1. intermetallic BaMg4Sn3 in P4/mmm: r²SCAN interband contribution to ε2 at 3 eV 21, interband contribution to ε2 at 5 eV 4.2